{"compound": "HfO2(-111) (monoclinic, clean surface)", "system": "surface Hf atom (bonded to 6 O, and to Cl of the adsorbate; 1.4 Å below the adsorbate-free surface's top heavy atom; one of 3 alike) beside intact adsorbed TiCl4, θ = 0.76 nm⁻²", "method": "PBEsol ΔSCF on r²SCAN+rVV10 geometries", "remark": "its lab check passed, but had no case like this; less sure for a transition metal in a compound", "hafnium 4f7/2 core-electron binding energy shift (ΔCEBE) from the same level in the substrate [eV]": 0.12}
{"compound": "β-Si3N4(0001) with 6.0 NH2 and 6.0 NH per nm²", "system": "Hf atom (in C12H30HfN3; bonded to 3 N, and to 2 N of the surface) of the adsorbed product of the step N-H* + Hf(NEt2)4 → N-Hf(NEt2)3* + HNEt2, coverage 0.67 per nm²", "method": "HSE06 ΔSCF on r²SCAN+rVV10 geometries", "remark": "not checked against measurements; the product may have lower forms; less sure for a transition metal in a compound", "core-level Hf 4f7/2 binding-energy shift (relative to Hf bonded to 4 N in gaseous Hf(NEt2)4) [eV]": -0.73}
{"compound": "α-cristobalite SiO2 (101) with silanol number α_OH = 4.9 nm⁻² (single silanols)", "system": "Hf atom (in C6H17HfN2Se; bonded to 2 N and Se, and to 2 O of the surface) of the adsorbed product of the step O-Hf(NEtMe)3* + H2Se → O-Hf(NEtMe)2(SeH)* + HNEtMe (earlier: Hf(NEtMe)4 binds at O-H and loses NEtMe as HNEtMe), θ = 0.61 nm⁻²", "method": "r²SCAN ΔSCF on r²SCAN+rVV10 geometries", "remark": "not checked against measurements; the product may have lower forms; less sure for a transition metal in a compound", "Hf 4f7/2 XPS chemical shift vs. Hf bonded to 4 N in TEMAHf vapor [eV]": 0.89, "initial-state part of the Hf 4f7/2 shift (relative to Hf bonded to 4 N in gaseous Hf(NEtMe)4) [eV]": 1.36, "final-state (screening) part of the Hf 4f7/2 shift (relative to Hf bonded to 4 N in gaseous Hf(NEtMe)4) [eV]": -0.47}
{"compound": "hydroxylated α-Al2O3(0001), with 15.3 bridging OH per nm²", "system": "Hf atom (in H2HfO2; bonded to 2 O, and to 3 O of the surface) of the adsorbed product of the step O-H* + O-Hf(OH)3* → (O)2Hf(OH)2* + H2O (earlier: HfCl4 binds at O-H and loses Cl as HCl, then H2O replaces the grafted group's Cl with OH, releasing HCl (three times)), coverage 0.73 per nm²", "method": "r²SCAN ΔSCF on r²SCAN+rVV10 geometries", "remark": "not checked against measurements; the product may have lower forms; less sure for a transition metal in a compound", "Hf 4f7/2 BE shift from Hf with 4 bonded Cl neighbors in HfCl4 vapor [eV]": -4.11, "Hf 4f7/2 initial-state shift vs. Hf bound to 4 Cl in HfCl4(g) [eV]": -3.64, "final-state component ΔE_final of the Hf 4f7/2 shift from Hf bonded to 4 Cl in HfCl4 gas [eV]": -0.47}